First-principles data

orthorhombic Sr2LiAuP2 [Pmm2] / PET-MAD-S 1.6 (machine-learned potential) / formation energy from the elements -1.06 eV atom⁻¹
rhombohedral AuAlSe2 [R3m] / PBEsol+D3(BJ) / formation energy from the elements -0.23 eV atom⁻¹
NbSn2S2Se4 [P3m1] / BEEF-vdW / formation energy from the elements -0.33 eV atom⁻¹
monoclinic C5H3BrOS [P21/c] / r²SCAN+D3(BJ) / formation energy from the elements -0.14 eV atom⁻¹
monoclinic LaRuPbSi [P21/m] / r2SCAN / formation energy from the elements -0.74 eV atom⁻¹
tetragonal AuIn2AsS2 [I-4m2] / optB88-vdW / formation energy from the elements -0.31 eV atom⁻¹
trigonal Ta2WS2Se4 [P3m1] / PET-OMat-S (machine-learned potential) (remark: doubtful: it includes the strain energy of another functional's geometry) / formation energy from the elements -0.76 eV atom⁻¹
Hf3AlP [Cmcm] / PET-OMat-S (machine-learned potential) / formation energy from the elements -0.65 eV atom⁻¹
K2Cd2STeSe [Cm] / r2SCAN (remark: doubtful: it includes the strain energy of another functional's geometry) / formation energy from the elements -1.02 eV atom⁻¹
trigonal Ge3Si2C [P3m1] / r2SCAN / formation energy from the elements 0.40 eV atom⁻¹
tetragonal Fe2Rh5Cu [I4/mmm] / PBEsol / formation energy from the elements 0.02 eV atom⁻¹
monoclinic SiGeO4 [P21] / r2SCAN / formation energy from the elements -2.41 eV atom⁻¹
rhombohedral Cd3SnPbSe5 [R3m] / PET-OMat-S (machine-learned potential) / formation energy from the elements -0.49 eV atom⁻¹
monoclinic cesium hexabromotantalate(V) [C2/m] / vdW-DF-C09 (remark: doubtful: it relaxed to a cell whose proportions differ from the given one's by over 8%) / formation energy from the elements -1.71 eV atom⁻¹
rhombohedral Ga7N2P3As2 [R3m] / PBEsol / formation energy from the elements -0.21 eV atom⁻¹
monoclinic In4SiO8 [C2/m] / LAK (remark: doubtful: it includes the strain energy of another functional's geometry) / formation energy from the elements -2.02 eV atom⁻¹
tetragonal SrPbW2S8 [I-4] / PBEsol / formation energy from the elements -0.66 eV atom⁻¹
rhombohedral K2Li2SrP2 [R-3m] / HSE06 (remark: doubtful: it includes the strain energy of another functional's geometry) / formation energy from the elements -0.65 eV atom⁻¹
TaNbS5 [Immm] / MACE-MPA-0 (machine-learned potential) / formation energy from the elements -0.60 eV atom⁻¹
trigonal Ni5AgIn9 [P31m] / r²SCAN+rVV10 / formation energy from the elements -0.18 eV atom⁻¹
HfZr3Se6Te2 [P3m1] / r²SCAN+D3(BJ) / formation energy from the elements -1.43 eV atom⁻¹
hexagonal SnZnS2 [P63mc] / rev-vdW-DF2 / formation energy from the elements -0.56 eV atom⁻¹
orthorhombic SnTe3 [Pmmn] / rev-vdW-DF2 / formation energy from the elements -0.09 eV atom⁻¹
Ta5Mo3N8 [Amm2] / r²SCAN+SOC / formation energy from the elements -0.88 eV atom⁻¹
tetragonal Ba5Sb2OTe [P4/mmm] / PBEsol+D3(BJ) (remark: doubtful: it includes the strain energy of another functional's geometry) / formation energy from the elements -1.56 eV atom⁻¹
monoclinic Zn3Mg3Se5Te [C2/m] / r2SCAN / formation energy from the elements -0.91 eV atom⁻¹
orthorhombic CH3GeNO [Pnma] / HSE06+D3(BJ) (remark: doubtful: it includes the strain energy of another functional's geometry) / formation energy from the elements -0.19 eV atom⁻¹
Ag3InAl2Se6 [I-4] / SG4 (remark: doubtful: it includes the strain energy of another functional's geometry) / formation energy from the elements -0.45 eV atom⁻¹
PdS5 [C2/m] / PBEsol / formation energy from the elements -0.05 eV atom⁻¹
rhombohedral Sn3GeC10 [R3m] / PBEsol / formation energy from the elements 1.27 eV atom⁻¹
monoclinic Y6As2SbBi3 [C2/m] / PBEsol / formation energy from the elements -1.20 eV atom⁻¹
rhombohedral In2GaAlSb4 [R3m] / PET-OMAD-S+D3(BJ) (machine-learned potential) / formation energy from the elements 0.00 eV atom⁻¹